Calculated properties

Si–O bond cleavage in the silicon oxynitride cluster model Si(NHSiH3)(OSiH3)(OH)-OSiH3 by H3PO4 in aqueous solution (3 additional explicit water molecules, 1 M etchant, associative mechanism) was studied in LC-ωPBE-D3(BJ)/SMD//B3LYP-D4 (remark: this method missed its lab check), where its Gibbs free energy barrier at 25 °C (largest rise from the reactants or any preceding minimum) equals 69.7 kJ mol⁻¹ and its decadic logarithm of the Eyring–Polanyi rate per bond in s⁻¹ at 25 °C with etchant at 1 mol dm⁻³ equals 0.6.
the aqueous oxidation of the Ge-H bond of GeH(GeH3)(OH)-H (a cluster model of germanium) by HO2⁻ (3 further explicit waters, etchant at 1 mol/L, an alternative to the lowest path found, one-step oxidation) was studied in PBE0-D3(BJ)/SMD//B3LYP-D4 (remark: this method missed its lab check; ωB97M-V's barriers for Ge and SiGe are far above those from measured etch rates), where its Gibbs free energy barrier at 25 °C (largest rise from the reactants or any preceding minimum) equals 106.7 kJ mol⁻¹.
the aqueous-phase Ge–Ge cleavage reaction of GeH(OH)2-GeH3 (a cluster model for Ge) with F⁻ (3 additional explicit water molecules, 1 M etchant, associative mechanism) was studied in r²SCAN-D4/SMD//B3LYP-D4 (remark: this method missed its lab check; ωB97M-V's barriers for Ge and SiGe are far above those from measured etch rates), where its Gibbs free energy barrier at 25 °C (largest rise from the reactants or any preceding minimum) equals 106.8 kJ mol⁻¹ and its decadic logarithm of the Eyring–Polanyi rate per bond in s⁻¹ at 25 °C with etchant at 1 mol dm⁻³ equals -5.9.
the aqueous cleavage of the Ge-Ge bond of GeH3-GeH3 (a cluster model of germanium) by HF2⁻ (extra explicit waters: 3, etchant: 1 M, mechanism: direct (no adduct), path: alternative to the lowest found) was studied in LC-ωPBE-D3(BJ)/SMD//B3LYP-D4 (remark: this method missed its lab check; rough, as a constrained structure stands in for a saddle; ωB97M-V's barriers for Ge and SiGe are far above those from measured etch rates), where its Gibbs free energy barrier at 25 °C (largest rise from the reactants or any preceding minimum) equals 166.1 kJ mol⁻¹.
the aqueous cleavage of the Sn-O bond of Sn(OH)3-OSn(OH)3 (a cluster model of SnO2) by HBr (3 further explicit waters, etchant at 1 mol/L, its parts already together, a path on which the metal first binds the new group) was studied in r²SCAN-D4/SMD//B3LYP-D4 (remark: this method missed its lab check; the metal has fewer neighbors than in many solids, so may react far more easily than its film; the metal may hold too few waters; ωB97M-V's barriers on metals are below measured ones; forms with a further bridge, which can be much lower, were left out), where its Gibbs free energy barrier at 25 °C (largest rise from the reactants or any preceding minimum) equals 47.7 kJ mol⁻¹ and its log10 of the Eyring rate constant per bond (s⁻¹) at 25 °C and 1 M preassociated etchant equals 4.4.
the aqueous cleavage of the Si-Si bond of SiH2(OH)-Si(OH)3 (a cluster model of silicon) by F⁻ (3 further explicit waters, etchant at 1 mol/L, associative path) was studied in ωB97M-V/SMD//B3LYP-D4 (remark: this method missed its lab check), where its Gibbs free energy barrier at 25 °C (largest rise from the reactants or any preceding minimum) equals 67.2 kJ mol⁻¹, its decadic logarithm of the Eyring–Polanyi rate per bond in s⁻¹ at 25 °C with etchant at 1 mol dm⁻³ equals 1.0 and its base-10 logarithm of the second-order rate constant per bond in L/(mol·s) from the Eyring equation at 25 °C and infinite dilution equals 1.0.
the aqueous cleavage of the Ge-Ge bond of Ge(GeH3)(OH)2-GeH3 (a cluster model of germanium) by water (helped by NH3) (3 further explicit waters, etchant at 1 mol/L, associative path) was studied in ωB97M-V/C-PCM//B3LYP-D4 (remark: this method missed its lab check; ωB97M-V's barriers for Ge and SiGe are far above those from measured etch rates), where its Gibbs free energy barrier at 25 °C (largest rise from the reactants or any preceding minimum) equals 98.3 kJ mol⁻¹ and its decadic logarithm of the Eyring–Polanyi rate per bond in s⁻¹ at 25 °C with etchant at 1 mol dm⁻³ equals -4.4.
the rupture of the Si–N linkage of Si(NH2)2F-NHSiH3, a molecular model of silicon nitride, by HF together with H3PO4 in aqueous medium (1 M pre-complexed etchant, +3 explicit H2O, associative route) was studied in PBE0-D3(BJ)/SMD//B3LYP-D4 (remark: this method missed its lab check; probably overstates the barrier, as another protonated group would leave first; ωB97M-V's Si-N barriers are far below those from measured etch rates), where its Gibbs free energy barrier at 25 °C (largest rise from the reactants or any preceding minimum) equals 39.8 kJ mol⁻¹ and its log10 of the Eyring rate constant per bond (s⁻¹) at 25 °C and 1 M preassociated etchant equals 5.8.
Within PBE0-D3(BJ)/SMD//B3LYP-D4, H3PO4-mediated Si–O bond scission in the SiO2 model cluster SiF3-OSi(OH)2F in water (3 additional explicit water molecules, 1 M etchant, associative mechanism) (remark: this method missed its lab check) is found to have a Gibbs free energy barrier at 25 °C (largest rise from the reactants or any preceding minimum) of 43.5 kJ mol⁻¹ and a decadic logarithm of the Eyring–Polanyi rate per bond in s⁻¹ at 25 °C with etchant at 1 mol dm⁻³ of 5.2.
Within ωB97M-V/C-PCM//B3LYP-D4, Si(CH3)2(NH2)–NHSiH3 + H2O (aqueous Si–N cleavage, SiCN cluster model) (direct pathway with no adduct intermediate, in pure water, 3 extra water molecules treated explicitly) (remark: this method missed its lab check; a lower path may exist; ωB97M-V's Si-N barriers are far below those from measured etch rates) is found to have a Gibbs free energy barrier at 25 °C (largest rise from the reactants or any preceding minimum) of 131.8 kJ mol⁻¹ and a lg(k/s⁻¹) per bond from Eyring theory in pure H2O at 25 °C of -10.3.
the aqueous cleavage of the Ge-Ge bond of GeH(OH)2-GeH3 (a cluster model of germanium) by HF2⁻ (3 further explicit waters, etchant at 1 mol/L, associative path) was studied in ωB97M-V/SMD//B3LYP-D4 (remark: this method missed its lab check; ωB97M-V's barriers for Ge and SiGe are far above those from measured etch rates), where its Gibbs free energy barrier at 25 °C (largest rise from the reactants or any preceding minimum) equals 120.5 kJ mol⁻¹, its decadic logarithm of the Eyring–Polanyi rate per bond in s⁻¹ at 25 °C with etchant at 1 mol dm⁻³ equals -8.3 and its base-10 logarithm of the second-order rate constant per bond in L/(mol·s) from the Eyring equation at 25 °C and infinite dilution equals -8.3.
Within ωB97M-V/SMD//B3LYP-D4, the cleavage of the Si–H bond in Si(SiH3)(OH)2-H (Si cluster model) by aqueous OH⁻ (3 additional explicit water molecules, 1 M etchant, associative mechanism) (remark: this method missed its lab check) is found to have a Gibbs free energy barrier at 25 °C (largest rise from the reactants or any preceding minimum) of 42.2 kJ mol⁻¹, a decadic logarithm of the Eyring–Polanyi rate per bond in s⁻¹ at 25 °C with etchant at 1 mol dm⁻³ of 5.4 and a base-10 logarithm of the second-order rate constant per bond in L/(mol·s) from the Eyring equation at 25 °C and infinite dilution of 7.1.
the splitting of the germanium–hydrogen bond of GeH(SiH3)(OH)–H (a cluster mimicking SiGe) by the OH⁻ anion in water (3 additional explicit water molecules, 1 M etchant, associative mechanism) was studied in DLPNO-CCSD(T)/CBS//B3LYP-D4 plus ωB97M-V/SMD solvation (remark: this method missed its lab check; rough, as its top isn't a saddle; ωB97M-V's barriers for Ge and SiGe are far above those from measured etch rates), where its Gibbs free energy barrier at 25 °C (largest rise from the reactants or any preceding minimum) equals 112.8 kJ mol⁻¹ and its decadic logarithm of the Eyring–Polanyi rate per bond in s⁻¹ at 25 °C with etchant at 1 mol dm⁻³ equals -7.0.
the aqueous cleavage of the Si-C bond of Si(OH)3-CH2Cl (a cluster model of a low-k film, as made or after a plasma) by OH⁻ (3 additional explicit water molecules, 1 M etchant, associative mechanism) was studied in r²SCAN-D4/SMD//B3LYP-D4 (remark: this method missed its lab check), where its Gibbs free energy barrier at 25 °C (largest rise from the reactants or any preceding minimum) equals 97.9 kJ mol⁻¹ and its decadic logarithm of the Eyring–Polanyi rate per bond in s⁻¹ at 25 °C with etchant at 1 mol dm⁻³ equals -4.4.
Within PBE0-D3(BJ)/SMD//B3LYP-D4, Ge–Ge bond cleavage in the SiGe cluster model GeH(SiH3)2-GeH3 by HF2⁻ in aqueous solution (3 additional explicit water molecules, 1 M etchant, direct pathway without adduct formation) (remark: this method missed its lab check; ωB97M-V's barriers for Ge and SiGe are far above those from measured etch rates) is found to have a Gibbs free energy barrier at 25 °C (largest rise from the reactants or any preceding minimum) of 173.0 kJ mol⁻¹ and a decadic logarithm of the Eyring–Polanyi rate per bond in s⁻¹ at 25 °C with etchant at 1 mol dm⁻³ of -17.5.
Within LC-ωPBE-D3(BJ)/SMD//B3LYP-D4, Si–C bond cleavage in the SiC or SiCO cluster model Si(OH)3-CH2SiH3 by OH⁻ in aqueous solution (3 additional explicit water molecules, 1 M etchant, associative mechanism) (remark: this method missed its lab check) is found to have a Gibbs free energy barrier at 25 °C (largest rise from the reactants or any preceding minimum) of 110.6 kJ mol⁻¹ and a decadic logarithm of the Eyring–Polanyi rate per bond in s⁻¹ at 25 °C with etchant at 1 mol dm⁻³ of -6.6.
Within DLPNO-CCSD(T)/CBS//B3LYP-D4 plus ωB97M-V/SMD solvation, the aqueous cleavage of the Si-N bond of SiF3-NHSiH3 (a cluster model of silicon nitride) by HF2⁻ (3 further explicit waters, etchant at 1 mol/L, associative path) (remark: this method missed its lab check; ωB97M-V's Si-N barriers are far below those from measured etch rates) is found to have an activation free energy at 25 °C (largest rise from the reactants or any earlier minimum, on or off the pathway) of 26.6 kJ mol⁻¹ and a decadic logarithm of the Eyring–Polanyi rate per bond in s⁻¹ at 25 °C with etchant at 1 mol dm⁻³ of 8.1.
Within r²SCAN-D4/SMD//B3LYP-D4, the aqueous oxidation of the Si-Si bond of SiH(GeH3)(SiH3)-SiH3 (a cluster model of SiGe) by HO2⁻ (multistep oxidation in 1 M etchant with 3 extra explicit solvent waters) (remark: this method missed its lab check) is found to have a Gibbs free energy barrier at 25 °C (largest rise from the reactants or any preceding minimum) of 34.7 kJ mol⁻¹ and a decadic logarithm of the Eyring–Polanyi rate per bond in s⁻¹ at 25 °C with etchant at 1 mol dm⁻³ of 6.7.
the aqueous cleavage of the Ge-Si bond of GeHF2-SiH3 (a cluster model of SiGe) by OH⁻ (3 further explicit waters, etchant at 1 mol/L, associative path) was studied in PBE0-D3(BJ)/SMD//B3LYP-D4 (remark: this method missed its lab check; rough, as its top isn't a saddle; ωB97M-V's barriers for Ge and SiGe are far above those from measured etch rates), where its Gibbs free energy barrier at 25 °C (largest rise from the reactants or any preceding minimum) equals 125.7 kJ mol⁻¹ and its decadic logarithm of the Eyring–Polanyi rate per bond in s⁻¹ at 25 °C with etchant at 1 mol dm⁻³ equals -9.2.
the aqueous cleavage of the In-N bond of [In(OH)3-NH2]⁻ (a cluster model of InN in an alkali) by F⁻ (3 additional explicit waters, etchant concentration 1 mol/L, via initial coordination of the entering group to the metal) was studied in r²SCAN-D4/SMD//B3LYP-D4 (remark: this method missed its lab check; continuum solvation is poor at so high a charge; the metal has fewer neighbors than in many solids, so may react far more easily than its film; the metal may hold too few waters; ωB97M-V's barriers on metals are below measured ones), where its Gibbs free energy barrier at 25 °C (largest rise from the reactants or any preceding minimum) equals 27.2 kJ mol⁻¹ and its decadic logarithm of the Eyring–Polanyi rate per bond in s⁻¹ at 25 °C with etchant at 1 mol dm⁻³ equals 8.0.
Within ωB97M-V/SMD//B3LYP-D4, the aqueous oxidation of the Si-Si bond of SiF-Si across the dimer of a nine-atom cage cut from Si(100) and capped with H (a cluster model of silicon) by peracetic acid (3 further explicit waters, etchant at 1 mol/L, multistep oxidation) (remark: this method missed its lab check) is found to have a Gibbs free energy barrier at 25 °C (largest rise from the reactants or any preceding minimum) of 69.9 kJ mol⁻¹, a decadic logarithm of the Eyring–Polanyi rate per bond in s⁻¹ at 25 °C with etchant at 1 mol dm⁻³ of 0.5 and a base-10 logarithm of the second-order rate constant per bond in L/(mol·s) from the Eyring equation at 25 °C and infinite dilution of 0.5.
Within ωB97M-V/C-PCM//B3LYP-D4, the aqueous cleavage of the Si-P bond of SiH2(OH)-PH2 (a cluster model of phosphorus-doped silicon) by F⁻ (3 additional explicit water molecules, 1 M etchant, associative mechanism) (remark: this method missed its lab check) is found to have a Gibbs free energy barrier at 25 °C (largest rise from the reactants or any preceding minimum) of 36.9 kJ mol⁻¹ and a decadic logarithm of the Eyring–Polanyi rate per bond in s⁻¹ at 25 °C with etchant at 1 mol dm⁻³ of 6.3.
Within LC-ωPBE-D3(BJ)/SMD//B3LYP-D4, the aqueous cleavage of the Si-Ge bond of SiH2(OH)-Ge(SiH3)3 (a cluster model of SiGe) by water (3 further explicit waters, in pure water, associative path) (remark: this method missed its lab check; ωB97M-V's barriers for Ge and SiGe are far above those from measured etch rates) is found to have a Gibbs free energy barrier at 25 °C (largest rise from the reactants or any preceding minimum) of 74.2 kJ mol⁻¹ and a lg(k/s⁻¹) per bond from Eyring theory in pure H2O at 25 °C of -0.2.
Within PBE0-D3(BJ)/SMD//B3LYP-D4, F⁻-induced Si–N bond scission in Si(NH2)2F-NHSiH3 (a cluster representing silicon nitride) in water (no further explicit waters, etchant at 1 mol/L, associative path) (remark: this method missed its lab check; with so few waters the separated reactants lie too high, so the etchant seems too reactive; ωB97M-V's Si-N barriers are far below those from measured etch rates) is found to have a Gibbs free energy barrier at 25 °C (largest rise from the reactants or any preceding minimum) of 121.6 kJ mol⁻¹ and a decadic logarithm of the Eyring–Polanyi rate per bond in s⁻¹ at 25 °C with etchant at 1 mol dm⁻³ of -8.5.
Within ωB97M-V/SMD//B3LYP-D4, Zn-O bond cleavage in Zn(OH)(H2O)2-OGa(OH)2(H2O) (a cluster model for In, Ga, Zn or Sn oxides such as IGZO or ITO) by aqueous H3PO4 (3 additional explicit waters, etchant concentration 1 mol/L, via initial coordination of the entering group to the metal) (remark: this method missed its lab check; the metal has fewer neighbors than in many solids, so may react far more easily than its film; the metal may hold too few waters; ωB97M-V's barriers on metals are below measured ones; forms with a further bridge, which can be much lower, were left out) is found to have a Gibbs free energy barrier at 25 °C (largest rise from the reactants or any preceding minimum) of 19.9 kJ mol⁻¹ and a decadic logarithm of the Eyring–Polanyi rate per bond in s⁻¹ at 25 °C with etchant at 1 mol dm⁻³ of 9.3.
the cleavage of the Si–Si bond in the Si cluster model Si(SiH3)2(OH)-SiH3 by aqueous HF2⁻ (2 additional explicit water molecules, 1 M etchant, associative mechanism) was studied in r²SCAN-D4/SMD//B3LYP-D4 (remark: this method missed its lab check), where its Gibbs free energy barrier at 25 °C (largest rise from the reactants or any preceding minimum) equals 77.2 kJ mol⁻¹ and its decadic logarithm of the Eyring–Polanyi rate per bond in s⁻¹ at 25 °C with etchant at 1 mol dm⁻³ equals -0.7.
Within PBE0-D3(BJ)/SMD//B3LYP-D4, the silicon nitride wet-etch step in which water, aided by H3PO4, cleaves the Si-N bond of the model cluster Si(NHSiH3)(NH2)2-NH2 in aqueous solution (associative alternative to the lowest reaction path identified, at 1 M etchant with 3 more explicit waters) (remark: this method missed its lab check; ωB97M-V's Si-N barriers are far below those from measured etch rates) is found to have a Gibbs free energy barrier at 25 °C (largest rise from the reactants or any preceding minimum) of 33.1 kJ mol⁻¹.
the aqueous GeH2(SiH3)-OH + HF2⁻ reaction (Ge–O cleavage, SiGe cluster model) (3 additional explicit water molecules, 1 M etchant, associative mechanism) was studied in DLPNO-CCSD(T)/CBS//B3LYP-D4 plus ωB97M-V/SMD solvation (remark: this method missed its lab check), where its Gibbs free energy barrier at 25 °C (largest rise from the reactants or any preceding minimum) equals 65.5 kJ mol⁻¹ and its decadic logarithm of the Eyring–Polanyi rate per bond in s⁻¹ at 25 °C with etchant at 1 mol dm⁻³ equals 1.3.
Within r²SCAN-D4/SMD//B3LYP-D4, SiH(SiH3)2-F + OH⁻ (Si-F cleavage in water, cluster model of halogen-etched Si) (3 additional explicit water molecules, 1 M etchant, associative mechanism) (remark: this method missed its lab check; rough, as its top isn't a saddle) is found to have a Gibbs free energy barrier at 25 °C (largest rise from the reactants or any preceding minimum) of 33.5 kJ mol⁻¹ and a decadic logarithm of the Eyring–Polanyi rate per bond in s⁻¹ at 25 °C with etchant at 1 mol dm⁻³ of 6.9.
Within ωB97M-V/C-PCM//B3LYP-D4, the reaction in water of the H2F3⁻ anion with the silicon nitride model compound Si(NH2)3-N(SiH3)2 to break the Si–N bond (3 additional explicit water molecules, 1 M etchant, associative mechanism) (remark: this method missed its lab check; probably overstates the barrier, as another protonated group would leave first; ωB97M-V's Si-N barriers are far below those from measured etch rates) is found to have an activation free energy at 25 °C (largest rise from the reactants or any earlier minimum, on or off the pathway) of 82.3 kJ mol⁻¹ and a decadic logarithm of the Eyring–Polanyi rate per bond in s⁻¹ at 25 °C with etchant at 1 mol dm⁻³ of -1.6.
Within LC-ωPBE-D3(BJ)/SMD//B3LYP-D4, the aqueous cleavage of the Si-N bond of Si(NHSiH3)F2-NHSiH3 (a cluster model of silicon nitride) by HF with H3O⁺ (3 further explicit waters, etchant at 1 mol/L, its parts already together, associative path) (remark: this method missed its lab check; ωB97M-V's Si-N barriers are far below those from measured etch rates) is found to have a Gibbs free energy barrier at 25 °C (largest rise from the reactants or any preceding minimum) of 54.7 kJ mol⁻¹ and a log10 of the Eyring rate constant per bond (s⁻¹) at 25 °C and 1 M preassociated etchant of 3.2.
Within r²SCAN-D4/SMD//B3LYP-D4, the reaction in which H2O2 in water oxidizes the germanium–silicon bond of the SiGe model cluster GeH3-SiH3 (+3 explicit H2O, 1 M etchant, 1-step oxidation, alternative to the lowest route found) (remark: this method missed its lab check; ωB97M-V's barriers for Ge and SiGe are far above those from measured etch rates) is found to have a Gibbs free energy barrier at 25 °C (largest rise from the reactants or any preceding minimum) of 85.0 kJ mol⁻¹.